{"compound": "As2 In4 P1 Sb1", "space_group": "No. 111", "method": "PBE+D3", "wavenumber of the lowest-lying optical phonon at the Brillouin zone centre (negative if imaginary) [cm⁻¹]": 44.95}
{"compound": "TiMoN₂ (titanium molybdenum nitride)", "space_group": "No. 166", "method": "PET-OMAD-S (machine-learned potential)", "wavenumber of the lowest-lying optical phonon at the Brillouin zone centre (negative if imaginary) [cm⁻¹]": -73.75}
{"compound": "Al-Cu compound AlCu", "space_group": "No. 187", "system": "uniaxial strain ∥ [1-100]: +2%", "method": "EAM (force field)", "wavenumber of the lowest-lying optical phonon at the Brillouin zone centre (negative if imaginary) [cm⁻¹]": 160.3}
{"compound": "Ag1 Bi1 I1 Sb1", "space_group": "No. 160", "method": "PBE+D3(BJ)", "wavenumber of the lowest-lying optical phonon at the Brillouin zone centre (negative if imaginary) [cm⁻¹]": 49.75}